r2SCAN run on titanium disilicide (TiSi2) (Fddd), freestanding 0.64 nm (001) film, 3-atomic-layer slab, current in the [1-10] direction at 300 K, axes chosen so that a < b < c (remark: not checked against measurements) finished: width-normalised ballistic conductance for a chemical potential shift of -0.2 eV = 4.42 G₀/nm, width-normalised ballistic conductance for a chemical potential shift of -0.1 eV = 4.40 G₀/nm, width-normalised ballistic conductance for a chemical potential shift of +0.1 eV = 4.83 G₀/nm, width-normalised ballistic conductance for a chemical potential shift of +0.2 eV = 5.19 G₀/nm
PBEsol run on 4H-silicon carbide (P63mc), substitutional Br on the C site (Br_C), 4H polytype, +3 charge state at the carbon h site (remark: from a small supercell, whose images affect the defect strongly) finished: shortest Br–Si distance around Br (×3) = 2.31 angstrom, Br–Si bond-stretching force constant (3 nearest Si neighbours) = 6.4 eV/Å², Br–Si distance (4th nearest Si atom) = 2.34 angstrom, spring constant along the line from bromine to the 4th closest silicon atom = 5.6 eV/Å²
r2SCAN+rVV10 run on polar orthorhombic (Pca21) Hf0.5Zr0.5O2 with Gd on 3.12% of the cation sites, Ga on 3.12% of the cation sites and compensating vacancies on 1.56% of the O sites, stress-free, one quasi-random Hf15Zr15GdGaO63 cell, uniform polarization reversal with the polar and spacer layers swapping roles (remark: not checked against measurements) finished: energy barrier to polarisation reversal, ΔEb = 41.4 meV per formula unit, end-point energy difference of the switching path (final minus initial) at fixed dopant arrangement = 12.2 meV per formula unit, Psp (half the switching charge along c) = 48.1 μC/cm2
HSE06 run on wurtzite GaN with Be on 12.5% of the cation sites and Sn on 12.5% of the cation sites, stress-free, one quasi-random Ga36Be6Sn6N48 cell, single domain (remark: not checked against measurements) finished: stiffness matrix element C11 = 345 GPa, stiffness matrix element C12 = 125 GPa, stiffness matrix element C13 = 96 GPa, stiffness matrix element C33 = 362 GPa, stiffness matrix element C44 = 95 GPa
LAK on r2SCAN geometries run on amorphous 5:1:3 indium-gallium-zinc oxide, O atom (bonded to 2 In and 2 Zn; 2.77 Å from the defect) at an O vacancy holding one H (charge -1; as H on metal; the missing O was bonded to 3 In and 1 Zn; nearest metals In at 1.7 Å, Zn at 2.1 Å, In at 2.5 Å, In at 2.6 Å and In at 3.4 Å) (remark: such values missed their lab check; a learned potential made the glass; it may ionize in a larger cell; metals trap two of the electrons, and in HSE06 such forms are almost never as stable as charge +1) finished: C_Q (e²qQ/h) of ¹⁷O = -3.39 MHz
r2SCAN run on amorphous phase of InGaZnO4 (270 K/ps quench), O atom (bonded to 1 In and 2 Ga; 2.75 Å from the defect) at an O vacancy (charge 0; the missing O was bonded to 2 In and 1 Zn; nearest metals Zn at 1.7 Å, In at 1.8 Å, In at 2.3 Å, Ga at 3.2 Å and Ga at 3.2 Å) (remark: not checked against measurements; a learned potential made the glass; with the core hole its sign may differ) finished: O 1s binding energy shift without final-state effects, relative to the O average in the defect-free film = -0.14 eV, initial-state O 1s core-level binding energy shift relative to the same atom in the defect-free structure = -0.12 eV
HSE06 run on diamond-cubic Ge (Fd-3m), Se on Ge's site (remark: an unsure finite-size correction; a charge may not be stable; unreliable, as a larger cell changes the relaxation energy greatly; this method missed its lab check on levels) finished: mean energy of the phonons coupled to electron capture by a center of charge +2 = 24 meV
r2SCAN+rVV10 run on OH-terminated amorphous HfO2 (6.7 OH nm⁻²), reaction HfCl4 → HfCl3* + Cl* at a full inhibitor layer of iodoethane (bound by EtI → C2H5* + I*; 1.7 per nm²), 1.19 nm² supercell (remark: one patch of a glass that a learned potential made) finished: partial charge of the reacting O atom at the transition state from Bader analysis = -1.29 e, partial charge of the reacting Cl atom at the transition state from Bader analysis = -0.70 e
PBEsol run on B1 titanium carbide, C vacancy (V_C) (remark: not checked against measurements) finished: formation energy relative to the unstrained crystal at -1.5% hydrostatic volume strain = 12 meV, formation energy relative to the unstrained crystal at +1.5% hydrostatic volume strain = -20 meV, change in defect formation energy at -2% biaxial strain in the (001) plane = 9 meV, change in defect formation energy at +2% biaxial strain in the (001) plane = -50 meV, change in defect formation energy at -1% strain under uniaxial stress along [100] = 5 meV, change in defect formation energy at +1% strain under uniaxial stress along [100] = -8 meV
B3LYP-D4/C-PCM with no outer waters run on [Au(H2O)4]³⁺ in aqueous solution, four-coordinate square planar, total spin 0 finished: shortest Au–OH2 bond length = 2.005 angstrom, greatest gold–oxygen bond length to an aqua ligand = 2.010 angstrom
harmonic transition-state theory on rev-vdW-DF2 run on NH2* decomposition into NH* and H* on rhodium (111) precovered with 6.0 NH nm⁻², surface cell area 1.01 nm² (remark: this method missed its lab check on clean surfaces' barriers) finished: decadic logarithm of the forward rate coefficient in s⁻¹ at 200 °C = 1.5, decadic logarithm of the forward rate coefficient in s⁻¹ at 300 °C = 3.6, decadic logarithm of the forward rate coefficient in s⁻¹ at 400 °C = 5.1, log10(k_rev/s⁻¹) at 300 °C, per site at unit coverages = 2.9
B2GP-PLYP-D3(BJ)//ωB97X-D3(BJ) run on dissociation of RhF(OH) into Rh(OH) and F in the gas phase (remark: not checked against measurements) finished: D_0 = 4.35 eV
r2SCAN+rVV10 run on initially clean α-Al2O3(0001) surface after adsorption of 0.7 HBr molecules per nm², 1.37 nm² surface cell finished: average Bader charge on added H atoms coordinated to 1 O = 0.62 e, mean H-O bond distance for added H coordinated to 1 O = 0.970 angstrom
transition-state theory on r2SCAN+rVV10 run on amorphous SiO2 with 4.1 OH per nm², RuO4 adsorbed on a full inhibitor layer of butyltrihydroxysilane (bound by Si(nBu)(OH)3 + H* → SiC4H11O2* + H2O; 2.8 per nm²), 1.45 nm² cell (remark: not checked against measurements; one patch of a glass that a learned potential made; the slab has a lower form; with estimated vibrations) finished: Arrhenius parameter Ea of molecular desorption at 250 °C = 0.36 eV, log10(ν_des / s⁻¹) for desorption of the intact molecule at 250 °C = 15.4, log10 k_des (k_des in s⁻¹) for desorption of the intact molecule at 150 °C = 11.1, log10 k_des (k_des in s⁻¹) for desorption of the intact molecule at 250 °C = 11.9, log10 k_des (k_des in s⁻¹) for desorption of the intact molecule at 350 °C = 12.5
r2SCAN molecular dynamics run on Si(100)-2×1 fully covered by F-Si-Si-F dimers, recoil ejection of F from the surface, kick 25° from the outward normal at a random open azimuth to the F atom, which has 1 F-Si bond to the surface and is outermost, 1.18 nm² cell at 0 K, one trajectory after a recoil of 7.344 eV finished: height of the F atom above its initial position at 7.65 fs = 0.56 angstrom, height of the F atom above its initial position at 15.52 fs = 1.02 angstrom, height of the F atom above its initial position at 27.09 fs = 1.51 angstrom, height of the F atom above its initial position at 44.11 fs = 2.04 angstrom
PBEsol on r2SCAN geometries run on Li_i in amorphous Si2N2O, in charge state +1, EF = (E_VBM + E_CBM)/2, averaged over the most favourable site per cell (remark: not checked against measurements; a learned potential made the glass; the guest binds to a flaw of the glass in some cells) finished: solution energy relative to bulk Li = -1.51 eV, formation energy with μ_Li set to the energy of an isolated Li atom = -3.19 eV